Relaxed structures from a DFT study of these cases:
- an O vacancy with added F near the interface of Al2O3 on In0.5Ga0.5As(110)
- an O vacancy near the interface of Al2O3 on In0.5Ga0.5As(110)

They can include metastable forms and reference structures, such as a clean host or a free molecule. Learned potentials proposed many of the starting structures, and made any amorphous part.

A periodic cell (Al60As54FGa30H4In24O89, charge +1), relaxed in r2SCAN:
262
Lattice="11.849 0 0 0 12.4576 0 0.4713 -0.3127 30.4117" pbc="T T T"
As 1.608 4.116 0.15
As 7.34 8.275 0.149
As 1.586 8.227 0.185
As 1.596 12.423 0.316
As 7.809 4.174 0.437
Ga 3.044 6.181 0.486
Ga 9.055 1.928 0.63
Ga 8.885 6.481 0.651
Ga 8.909 10.054 0.701
Ga 2.695 10.288 0.823
As 7.706 12.303 0.783
Ga 2.706 2.081 0.873
H 8.505 12.316 2.07
In 0.169 4.12 2.349
In 0.229 8.216 2.428
In 6.02 8.198 2.427
In 6.073 4.158 2.466
In 0.114 12.343 2.484
As 10.441 2.02 2.635
As 4.415 2.106 2.616
As 4.39 6.154 2.574
As 10.398 6.197 2.564
As 4.365 10.238 2.612
As 10.393 10.23 2.64
In 5.798 12.384 2.657
Ga 8.936 1.988 4.633
As 1.639 4.09 4.567
As 7.601 4.075 4.603
Ga 3.069 6.128 4.644
Ga 8.972 6.156 4.618
As 1.688 8.193 4.612
As 7.57 8.209 4.57
Ga 8.926 10.282 4.64
As 1.675 12.367 4.613
As 7.54 12.369 4.649
Ga 3.006 2.025 4.676
Ga 3.016 10.279 4.689
In 11.888 4.049 6.642
In 11.886 8.2 6.64
As 4.367 1.984 6.748
As 10.294 1.967 6.709
In 5.988 4.048 6.679
As 4.383 6.113 6.727
As 10.296 6.124 6.709
In 5.979 8.188 6.66
As 4.388 10.271 6.739
As 10.292 10.282 6.7
In 5.965 12.364 6.741
In 11.897 12.356 6.661
As 1.609 8.185 8.744
Ga 2.966 1.97 8.795
Ga 8.926 1.957 8.776
As 1.598 4.037 8.766
As 7.563 4.027 8.783
Ga 2.975 6.109 8.754
Ga 8.923 6.107 8.773
As 7.568 8.182 8.757
Ga 2.984 10.254 8.773
Ga 8.916 10.267 8.752
As 1.623 12.336 8.763
As 7.559 12.345 8.815
In 5.936 4.003 10.837
As 4.358 6.089 10.803
In 5.959 8.156 10.822
In 11.854 8.173 10.813
As 4.375 10.234 10.824
As 10.243 10.249 10.838
In 11.858 12.321 10.82
As 4.326 1.943 10.88
As 10.251 1.938 10.878
In 11.855 4.011 10.854
As 10.252 6.085 10.877
In 5.926 12.339 10.863
Ga 2.998 6.085 12.84
Ga 8.79 10.268 12.838
Ga 8.848 1.922 12.929
As 1.646 4.012 12.921
Ga 8.83 6.043 12.913
As 1.636 8.164 12.869
Ga 3.058 10.205 12.897
As 1.683 12.27 12.866
As 7.432 -0.117 13.004
Ga 2.983 1.93 12.963
As 7.445 3.981 12.99
As 7.49 8.135 12.958
In 11.756 8.149 14.824
In 11.796 12.268 14.776
As 10.378 1.951 14.903
As 10.267 6.022 14.924
As 10.176 10.22 14.858
In 11.949 4.016 15.013
As 4.222 6.05 14.982
In 5.878 8.079 15.045
As 4.383 10.229 15.015
In 5.835 3.972 15.102
As 4.247 1.885 15.161
In 6.032 -0.097 15.277
Ga 2.496 6.307 16.735
Ga 8.522 10.28 16.672
Ga 2.718 9.852 16.781
As 7.792 3.841 16.922
Ga 8.964 6.003 17
As 1.529 12.13 16.968
Ga 9.364 1.822 17.125
Ga 2.684 1.998 17.09
As 1.008 8.155 17.115
As 7.491 8.019 17.175
As 7.652 -0.014 17.396
As 1.338 4.131 17.352
H 3.528 9.501 18.176
H 7.124 3.828 18.273
O 3.551 6.66 18.279
O 10.553 2.639 18.44
F 10.66 9.975 18.38
Al 11.587 11.491 18.579
O 9.903 5.504 18.789
O 3.451 1.488 18.868
Al 11.129 4.243 18.971
O 10.546 0.249 19.08
O 5.054 4.136 19.125
Al 2.268 0.148 19.372
Al 3.885 5.387 19.433
Al 3.949 8.013 19.395
Al 7.184 8.57 19.627
O 5.342 9.138 19.569
O 8.226 10 19.551
O 0.976 11.178 19.764
Al 11.136 1.664 19.94
O 8.919 7.77 19.854
Al 9.896 9.239 19.877
Al 4.096 2.746 19.976
O 6.404 11.618 20.094
O 1.154 1.362 20.23
O 2.871 4.145 20.213
Al 9.071 6.118 20.249
O 3.369 11.325 20.24
O 2.424 8.431 20.349
O 6.001 2.35 20.419
Al 6.318 4.083 20.392
O 4.653 6.664 20.405
Al 5.019 10.664 20.414
O 7.418 5.47 20.5
O 0.865 5.811 20.487
Al 2.052 10.142 20.618
O 10.941 3.6 20.663
O 11.434 8.61 20.711
Al 6.423 0.724 20.797
Al 8.298 11.244 20.786
Al 0.932 7.469 20.956
O 10.062 10.683 20.963
O 8.157 0.598 21.102
O 6.839 8.034 21.387
Al 1.765 4.689 21.493
O 3.596 2.155 21.634
Al 5.998 6.432 21.555
O 10.732 1.214 21.698
Al 1.888 1.84 21.768
O 9.926 5.989 21.847
O 5.499 4.606 21.877
Al 11.285 10.009 22.039
O 5.316 0.438 22.085
Al 10.303 4.247 22.206
O 1.309 10.026 22.208
O 5.048 10.213 22.159
Al 9.083 1.47 22.263
O 7.798 10.549 22.405
O 1.189 3.263 22.483
O 8.819 3.207 22.612
Al 6.545 9.295 22.586
O 2.724 5.481 22.745
O 0.674 7.16 22.771
O 1.478 0.557 22.947
Al 4.87 2.003 22.983
Al 10.73 7.197 23.022
Al 11.534 0.46 23.08
O 5.256 6.694 23.127
O 10.525 8.918 23.237
Al 4.827 11.649 23.282
Al 4.433 5.095 23.35
O 11.151 11.287 23.38
O 9.006 0.481 23.728
O 11.209 4.441 23.705
Al 2.041 9.697 23.782
O 6.519 2.017 23.872
Al 2.053 6.66 23.941
O 2.977 8.225 23.88
O 4.341 3.456 24.014
Al 8.024 11.426 23.964
Al 7.655 3.364 24.113
O 4.145 0.782 24.151
O 6.23 8.777 24.216
O 3.271 10.946 24.173
O 6.326 11.743 24.226
Al 0.532 3.051 24.29
O 11.238 1.624 24.362
Al 4.619 7.702 24.422
Al 2.404 0.608 24.483
O 10.186 6.735 24.629
Al 10.789 10.072 24.647
O 6.921 4.794 24.657
O 2.123 2.291 24.938
O 3.728 6.064 24.928
O 0.769 9.706 24.968
O 8.929 10.322 24.983
Al 9.569 1.338 25.241
Al 6.092 0.743 25.278
Al 11.302 5.377 25.269
O 8.881 2.983 25.351
O 0.991 6.424 25.412
Al 3.753 2.845 25.559
O 12.146 3.879 25.86
Al 6.629 8.554 25.937
O 7.789 0.542 25.976
Al 3.38 11.086 26.013
O 2.112 -0.134 26.051
O 7.589 7.047 26.08
Al 9.341 7.066 26.168
O 4.897 8.224 26.151
O 5.066 1.85 26.332
Al 6.9 5.359 26.297
O 4.989 11.504 26.342
O 10.832 10.35 26.419
O 3.053 4.034 26.732
Al 3.858 5.654 26.669
O 10.274 5.689 26.776
Al 0.717 9.98 26.81
Al 9.041 10.142 26.812
O 10.156 1.482 26.887
O 2.586 9.766 26.868
O 7.2 9.866 26.96
O 5.444 5.478 27.133
Al 9.05 3.104 27.163
Al 1.25 6.857 27.158
Al 1.381 3.712 27.255
O 9.505 8.403 27.301
O 2.968 7.011 27.445
O 7.799 4.363 27.478
Al 3.809 8.613 27.536
O 12.209 8.309 27.609
Al 7.973 0.396 27.743
Al 5.814 10.778 27.726
Al 1.809 0.371 27.825
O 0.998 2.02 27.825
O 0.809 5.31 27.965
O 0.553 11.507 27.977
O 9.13 11.524 27.99
Al 5.006 1.257 28.087
O 6.337 -0.067 28.316
O 3.441 0.592 28.278
Al 11.142 1.905 28.267
O 8.094 2.048 28.277
O 10.457 3.553 28.342
Al 10.923 5.25 28.37
O 4.803 9.619 28.521
Al 10.719 8.285 28.64
Al 6.987 3.38 28.833
Al 10.774 11.522 28.798
O 5.466 2.634 29.006
O 10.547 6.637 29.375
O 10.729 0.753 29.519
O 10.609 9.849 29.504
H 4.587 5.876 29.754

A periodic cell (Al60As54FGa30H4In24O89, net moment 1 μB), relaxed in r2SCAN:
262
Lattice="11.849 0 0 0 12.4576 0 0.4713 -0.3127 30.4117" pbc="T T T"
As 1.627 4.127 0.135
As 1.602 8.243 0.176
As 7.348 8.279 0.157
As 1.61 12.439 0.313
As 7.811 4.173 0.438
Ga 3.063 6.197 0.476
Ga 9.059 1.927 0.646
Ga 8.889 6.481 0.659
Ga 8.92 10.053 0.711
Ga 2.708 10.303 0.827
As 7.711 12.303 0.787
Ga 2.729 2.097 0.868
H 8.512 12.315 2.073
In 0.192 4.131 2.348
In 0.249 8.227 2.43
In 6.034 8.211 2.444
In 6.087 4.169 2.486
In 0.136 12.358 2.495
As 10.459 2.033 2.636
As 4.428 2.118 2.617
As 4.403 6.167 2.567
As 10.414 6.207 2.559
As 10.413 10.243 2.636
As 4.377 10.254 2.615
In 5.815 12.397 2.68
Ga 8.962 2.003 4.649
As 1.656 4.107 4.568
As 7.625 4.091 4.611
Ga 3.089 6.143 4.647
Ga 8.996 6.173 4.628
As 1.706 8.208 4.614
As 7.59 8.226 4.576
Ga 8.952 10.298 4.646
As 1.692 12.383 4.625
Ga 3.024 2.041 4.686
Ga 3.036 10.294 4.704
As 7.563 12.386 4.661
As 4.392 2.004 6.748
As 10.318 1.986 6.719
In 6.016 4.066 6.7
In 11.913 4.069 6.66
As 4.411 6.133 6.719
As 10.319 6.145 6.714
In 6.008 8.209 6.683
In 11.914 8.22 6.659
As 4.414 10.292 6.746
As 10.319 10.303 6.696
In 11.925 12.376 6.694
In 5.993 12.385 6.768
As 1.647 8.21 8.749
As 7.583 -0.091 8.838
Ga 2.998 1.992 8.81
Ga 8.956 1.978 8.805
As 7.589 4.048 8.797
As 1.631 4.062 8.77
Ga 3.01 6.132 8.758
Ga 8.949 6.13 8.792
As 7.593 8.209 8.774
Ga 3.021 10.282 8.8
Ga 8.948 10.294 8.758
As 1.653 12.361 8.79
As 4.391 6.119 10.798
In 11.89 8.199 10.825
As 10.294 10.283 10.813
In 5.958 -0.091 10.911
In 11.908 -0.102 10.878
As 4.354 1.967 10.887
As 10.29 1.966 10.893
In 5.965 4.027 10.867
In 11.897 4.033 10.877
As 10.293 6.111 10.875
In 5.987 8.191 10.857
As 4.393 10.266 10.857
Ga 3.026 6.114 12.84
Ga 8.862 10.31 12.826
As 1.694 4.032 12.93
Ga 8.869 6.081 12.92
As 1.647 8.187 12.887
Ga 3.055 10.242 12.94
As 7.489 -0.088 13.027
Ga 3.033 1.942 12.998
Ga 8.897 1.953 12.969
As 7.499 4.019 12.994
As 7.544 8.18 12.963
As 1.682 12.309 12.951
In 11.735 8.194 14.832
As 10.413 1.986 14.95
As 10.293 6.038 14.936
As 4.286 6.105 14.946
As 10.166 10.259 14.865
In 11.805 12.275 14.921
In 11.991 4.04 15.027
As 4.404 10.26 15.032
As 4.383 1.904 15.129
In 5.897 4.024 15.109
In 5.939 8.144 15.065
In 6.152 -0.121 15.355
Ga 8.263 10.381 16.447
Ga 2.521 6.324 16.659
Ga 2.7 9.928 16.771
As 7.843 3.859 16.946
Ga 2.777 1.928 17.009
Ga 8.978 6.012 17.018
As 1.588 12.202 17.013
As 1.03 8.173 17.098
Ga 9.494 1.912 17.239
As 7.524 8.005 17.188
As 1.461 4.143 17.314
As 7.776 0.123 17.479
O 3.544 6.654 18.241
H 3.476 9.468 18.199
H 7.153 3.881 18.292
O 10.766 2.799 18.448
F 10.591 9.947 18.428
O 9.976 5.527 18.839
O 3.434 1.463 18.897
O 10.469 0.456 19.122
O 5.006 4.11 19.107
Al 11.33 4.409 19.06
Al 2.169 0.156 19.329
Al 3.902 8.003 19.347
Al 11.106 11.395 19.316
Al 3.843 5.37 19.383
Al 7.115 8.495 19.601
O 5.305 9.111 19.568
O 8.188 9.913 19.641
Al 9.813 9.098 19.83
O 0.886 11.187 19.84
O 8.835 7.678 19.876
Al 11.172 1.828 19.964
Al 4.047 2.735 19.969
O 6.364 11.585 20.097
O 2.83 4.146 20.215
Al 9.038 6.035 20.249
O 3.311 11.285 20.223
O 1.137 1.383 20.269
O 2.348 8.376 20.322
O 5.964 2.344 20.424
Al 6.271 4.064 20.361
O 0.746 5.72 20.425
O 4.599 6.643 20.387
Al 4.961 10.634 20.39
O 7.384 5.421 20.514
Al 2.012 10.105 20.581
O 10.966 3.613 20.726
O 11.351 8.544 20.702
Al 8.147 11.237 20.745
Al 6.373 0.72 20.755
O 10.167 10.733 20.784
Al 0.868 7.404 20.896
O 8.101 0.563 21.123
O 6.786 7.994 21.384
Al 1.713 4.647 21.488
Al 5.942 6.401 21.538
O 10.719 1.223 21.718
O 3.579 2.17 21.656
Al 1.887 1.816 21.797
O 5.442 4.582 21.856
O 9.876 5.952 21.87
Al 11.284 9.962 22.01
O 5.282 0.426 22.063
O 5.039 10.199 22.143
Al 10.264 4.222 22.243
O 1.284 9.969 22.187
Al 9.06 1.441 22.252
O 7.825 10.508 22.382
O 1.179 3.236 22.521
O 8.792 3.174 22.621
Al 6.529 9.268 22.563
O 2.674 5.47 22.716
O 0.629 7.103 22.72
O 1.463 0.527 22.967
Al 4.86 1.994 22.977
Al 10.687 7.169 23.002
Al 11.515 0.447 23.084
O 5.218 6.659 23.122
O 10.481 8.9 23.192
Al 4.381 5.069 23.318
O 11.105 11.259 23.314
Al 4.811 11.633 23.255
O 8.997 0.459 23.728
O 11.178 4.411 23.731
Al 2.028 9.683 23.76
O 6.498 1.992 23.877
Al 2.016 6.644 23.919
O 2.945 8.203 23.859
Al 8.014 11.406 23.942
O 4.327 3.447 24.021
O 4.138 0.76 24.15
Al 7.637 3.333 24.115
O 6.21 8.753 24.194
O 3.263 10.922 24.159
O 6.317 11.718 24.191
Al 0.516 3.026 24.312
O 11.234 1.585 24.393
Al 4.588 7.677 24.404
Al 2.396 0.596 24.492
O 10.177 6.736 24.628
Al 10.762 10.056 24.613
O 6.94 4.78 24.653
O 3.676 6.046 24.909
O 0.741 9.699 24.933
O 2.116 2.273 24.955
O 8.908 10.294 24.959
Al 9.551 1.31 25.246
Al 6.059 0.701 25.275
Al 11.284 5.362 25.274
O 8.863 2.953 25.356
O 0.963 6.421 25.398
Al 3.745 2.836 25.567
O 12.141 3.868 25.875
Al 6.608 8.538 25.915
O 2.1 -0.161 26.049
O 7.767 0.51 25.972
Al 3.376 11.071 25.997
O 7.575 7.038 26.077
O 4.873 8.209 26.128
Al 9.325 7.059 26.163
O 5.057 1.837 26.332
Al 6.892 5.344 26.288
O 4.989 11.508 26.313
O 10.815 10.352 26.381
Al 3.834 5.644 26.648
O 3.04 4.022 26.74
O 10.249 5.677 26.772
O 2.568 9.749 26.838
Al 0.696 9.978 26.783
Al 9.028 10.132 26.793
O 10.131 1.456 26.896
O 7.184 9.853 26.935
O 5.423 5.474 27.098
Al 1.23 6.852 27.146
Al 9.031 3.088 27.164
Al 1.372 3.701 27.276
O 9.496 8.401 27.29
O 2.948 6.999 27.43
O 7.78 4.348 27.48
Al 3.788 8.599 27.517
O 12.191 8.307 27.589
Al 7.965 0.38 27.738
Al 5.807 10.771 27.703
Al 1.799 0.349 27.832
O 0.987 2.001 27.826
O 0.79 5.31 27.96
O 0.536 11.488 27.966
O 9.118 11.503 27.982
Al 4.999 1.247 28.084
O 6.326 -0.083 28.307
O 3.438 0.57 28.257
Al 11.129 1.889 28.264
O 8.076 2.032 28.277
O 10.446 3.54 28.333
Al 10.904 5.241 28.366
O 4.786 9.615 28.485
Al 10.708 8.28 28.632
Al 6.979 3.365 28.845
Al 10.762 11.511 28.799
O 5.455 2.621 29.01
O 10.539 6.634 29.363
O 10.725 0.737 29.516
O 10.607 9.84 29.497
H 4.601 5.892 29.737

A periodic cell (Al60As54FGa30H4In24O89, charge -1), relaxed in r2SCAN:
262
Lattice="11.849 0 0 0 12.4576 0 0.4713 -0.3127 30.4117" pbc="T T T"
As 1.621 4.124 0.137
As 1.595 8.241 0.179
As 7.35 8.28 0.154
As 1.602 12.433 0.315
As 7.808 4.175 0.439
Ga 3.058 6.195 0.477
Ga 9.06 1.928 0.642
Ga 8.891 6.48 0.655
Ga 8.922 10.054 0.705
Ga 2.704 10.299 0.831
As 7.71 12.304 0.785
Ga 2.722 2.09 0.867
H 8.51 12.317 2.072
In 0.189 4.132 2.354
In 0.243 8.227 2.435
In 6.033 8.212 2.444
In 6.08 4.17 2.487
In 0.13 12.358 2.5
As 10.453 2.034 2.635
As 4.42 2.117 2.615
As 4.396 6.169 2.567
As 10.408 6.207 2.56
As 10.407 10.243 2.636
As 4.373 10.254 2.616
In 5.811 12.398 2.683
As 1.647 4.11 4.573
As 7.614 4.093 4.614
Ga 8.988 6.175 4.633
As 1.695 8.211 4.619
As 7.581 8.228 4.58
As 1.682 12.384 4.629
Ga 3.015 2.042 4.69
Ga 8.955 2.006 4.652
Ga 3.082 6.147 4.651
Ga 3.029 10.296 4.709
Ga 8.945 10.3 4.651
As 7.554 12.388 4.665
As 10.304 1.99 6.723
In 6 4.069 6.706
In 11.901 4.074 6.67
As 4.4 6.14 6.721
As 10.304 6.15 6.717
In 5.999 8.216 6.695
In 11.903 8.225 6.671
As 10.305 10.308 6.701
In 11.914 12.381 6.705
In 5.983 -0.069 6.779
As 4.377 2.006 6.75
As 4.401 10.297 6.751
As 1.639 -0.091 8.796
Ga 2.985 1.997 8.821
Ga 8.938 1.984 8.816
As 1.62 4.07 8.776
As 7.565 4.051 8.802
Ga 2.998 6.141 8.766
Ga 8.926 6.131 8.799
As 1.631 8.216 8.758
As 7.574 8.215 8.787
Ga 3.01 10.287 8.815
Ga 8.931 10.3 8.77
As 7.563 -0.086 8.851
As 4.371 6.13 10.805
In 11.853 8.198 10.829
As 10.277 10.295 10.818
In 5.941 -0.087 10.942
In 11.885 -0.086 10.886
As 4.336 1.972 10.893
As 10.271 1.982 10.895
In 5.945 4.035 10.885
In 11.884 4.043 10.889
As 10.26 6.11 10.878
In 5.968 8.205 10.884
As 4.363 10.274 10.876
As 1.682 4.032 12.937
Ga 3 6.123 12.853
Ga 8.837 6.091 12.937
As 1.589 8.177 12.891
Ga 8.86 10.328 12.852
As 7.479 -0.071 13.045
Ga 3.019 1.938 13.018
Ga 8.877 1.968 12.987
As 7.469 4.027 13.011
As 7.527 8.201 12.983
Ga 2.989 10.226 12.955
As 1.65 12.319 12.952
As 10.27 6.046 14.939
As 4.284 6.144 14.938
In 11.678 8.226 14.851
As 10.105 10.28 14.919
In 11.759 12.275 14.918
As 10.383 1.997 14.972
In 11.965 4.046 15.027
As 4.325 10.278 15.028
As 4.387 1.87 15.132
In 5.851 4.032 15.127
In 5.936 8.213 15.109
In 6.197 12.29 15.422
Ga 8.045 10.442 16.382
Ga 2.51 6.321 16.638
Ga 2.638 9.905 16.761
As 7.823 3.86 16.931
Ga 2.761 1.914 16.992
Ga 8.939 6.003 17.019
As 1.543 12.195 17.023
As 0.987 8.139 17.114
As 7.53 7.983 17.21
Ga 9.488 1.949 17.291
As 1.462 4.142 17.302
As 7.804 0.231 17.575
O 3.526 6.649 18.231
H 3.446 9.446 18.19
H 7.157 3.884 18.292
F 10.602 9.942 18.421
O 10.803 2.812 18.464
O 3.435 1.454 18.889
O 9.979 5.509 18.855
O 4.994 4.107 19.09
Al 11.353 4.422 19.07
O 10.498 0.463 19.151
Al 2.173 0.152 19.325
Al 3.899 8 19.326
Al 11.119 11.394 19.292
Al 3.829 5.364 19.369
Al 7.119 8.481 19.588
O 5.299 9.102 19.564
O 8.19 9.9 19.639
Al 9.816 9.097 19.813
O 0.89 11.181 19.847
O 8.847 7.675 19.896
Al 11.198 1.835 19.972
Al 4.048 2.728 19.956
O 6.371 11.56 20.097
O 2.826 4.136 20.214
Al 9.039 6.03 20.248
O 3.317 11.282 20.225
O 1.155 1.38 20.278
Al 6.269 4.068 20.332
O 2.352 8.37 20.323
O 5.96 2.353 20.425
O 0.751 5.719 20.42
O 4.589 6.635 20.375
Al 4.964 10.622 20.386
O 7.383 5.421 20.516
Al 2.019 10.1 20.575
Al 6.396 0.721 20.689
O 11.006 3.616 20.742
O 11.355 8.54 20.702
Al 8.157 11.232 20.728
O 10.171 10.73 20.772
Al 0.873 7.404 20.884
O 8.109 0.552 21.127
O 6.781 7.989 21.376
Al 1.71 4.639 21.484
Al 5.94 6.398 21.519
O 3.593 2.162 21.649
O 10.734 1.234 21.73
Al 1.905 1.81 21.8
O 5.437 4.578 21.839
O 9.88 5.946 21.874
O 5.328 0.434 22.041
Al 11.288 9.963 21.994
O 5.046 10.199 22.145
Al 9.069 1.436 22.244
Al 10.278 4.22 22.242
O 1.29 9.966 22.183
O 7.836 10.499 22.375
O 1.201 3.228 22.533
O 8.807 3.172 22.619
Al 6.538 9.264 22.55
O 2.674 5.468 22.71
O 0.635 7.101 22.715
Al 4.891 1.997 22.946
O 1.477 0.52 22.967
Al 10.693 7.171 22.99
Al 11.53 0.446 23.082
O 5.223 6.652 23.111
O 10.492 8.902 23.19
Al 4.839 11.649 23.234
Al 4.381 5.064 23.295
O 11.114 11.259 23.307
O 9.008 0.459 23.727
O 11.192 4.403 23.732
Al 2.039 9.688 23.749
O 6.518 2.002 23.876
Al 2.022 6.646 23.909
O 2.954 8.206 23.856
Al 8.029 11.401 23.922
O 4.344 3.446 24.009
O 4.163 0.764 24.126
Al 7.664 3.339 24.107
O 3.267 10.935 24.149
O 6.222 8.747 24.185
O 6.335 11.725 24.192
Al 0.534 3.016 24.31
O 11.252 1.576 24.401
Al 4.598 7.672 24.392
Al 2.424 0.581 24.482
O 6.969 4.785 24.65
O 10.191 6.735 24.622
Al 10.775 10.057 24.604
O 3.683 6.045 24.901
O 0.756 9.703 24.929
O 2.134 2.259 24.955
O 8.92 10.298 24.955
Al 9.567 1.309 25.242
Al 6.091 0.725 25.251
Al 11.299 5.359 25.265
O 8.884 2.955 25.354
O 0.975 6.42 25.393
Al 3.76 2.83 25.55
O 12.159 3.866 25.87
Al 6.619 8.536 25.904
O 2.122 -0.165 26.047
O 7.782 0.526 25.973
Al 3.386 11.056 25.986
O 7.589 7.038 26.074
O 4.886 8.202 26.12
Al 9.34 7.057 26.155
O 5.068 1.827 26.32
Al 6.909 5.343 26.283
O 4.993 11.482 26.315
O 10.827 10.347 26.376
Al 3.847 5.64 26.635
O 3.057 4.017 26.73
O 10.264 5.674 26.766
O 2.579 9.738 26.834
Al 0.709 9.973 26.776
Al 9.039 10.129 26.785
O 10.145 1.455 26.895
O 7.197 9.846 26.93
O 5.437 5.47 27.089
Al 1.244 6.849 27.139
Al 9.046 3.083 27.161
Al 1.389 3.697 27.268
O 9.509 8.398 27.284
O 2.962 6.992 27.426
O 7.793 4.344 27.477
Al 3.804 8.591 27.51
O 12.204 8.303 27.584
Al 7.974 0.378 27.735
Al 5.817 10.76 27.699
Al 1.814 0.347 27.819
O 1 1.999 27.822
O 0.805 5.306 27.955
O 0.55 11.485 27.957
O 9.129 11.501 27.975
Al 5.01 1.239 28.073
O 6.337 -0.091 28.302
O 3.447 0.573 28.265
Al 11.144 1.887 28.263
O 8.092 2.029 28.28
O 10.459 3.538 28.332
Al 10.919 5.239 28.359
O 4.803 9.598 28.486
Al 10.72 8.278 28.627
Al 6.991 3.361 28.839
Al 10.775 11.508 28.79
O 5.468 2.615 28.994
O 10.548 6.631 29.357
O 10.737 0.731 29.51
O 10.616 9.838 29.491
H 4.592 5.89 29.735
